Calculated properties

- PtSe [#166]: r2SCAN+rVV10 mean Bader charge (Pt) -0.03 e, mean Bader charge (Se) 0.03 e
- La6FeGe2S14 [#143]: r2SCAN mean Bader charge (La) 1.95 e, mean Bader charge (Fe) 1.10 e, mean Bader charge (Ge) 1.44 e, mean Bader charge (S) -1.12 e
- YTi2Ni9 [P4/mmm]: r2SCAN mean Bader charge (Y) 1.48 e, mean Bader charge (Ti) 1.45 e, mean Bader charge (Ni) -0.49 e
- Ba2GaSe4 [#14]: r2SCAN+rVV10 mean Bader charge (Ba) 1.46 e, mean Bader charge (Ga) 1.07 e, mean Bader charge (Se) -1.00 e